r2SCAN molecular dynamics predicts that the recoil ejection of HfCl4 from the surface of amorphous HfO<sub>2</sub> slab, bare before 7.5 HCl per nm² were added (single trajectory, E<sub>recoil</sub> = 4.046 eV, whole-group kick of HfCl<sub>4</sub> (shared ligands counted) outward along the normal, 2 Hf-Cl + 2 Cl-Hf anchoring bonds, Hf depth 2.09 Å below the highest atom, 1.19 nm² cell at 0 K) (remark: may be off, as the trajectory didn't conserve energy well; a learned potential made the glass) has a strongest force attracting the HfCl<sub>4</sub> species back towards the surface of 2.52 eV/Å, an increase in HfCl<sub>4</sub> height at maximum force F<sub>max</sub> of 0.51 Å, a polar angle of the HfCl<sub>4</sub> flight direction upon escape from the surface of 22 °, an in-plane centre-of-mass kinetic energy of the HfCl<sub>4</sub> group as it comes free of 0.05 eV, a rotational and vibrational kinetic energy of HfCl<sub>4</sub> on leaving the surface of 0.19 eV and a slab KE as the HfCl<sub>4</sub> fragment clears the surface of 1.23 eV.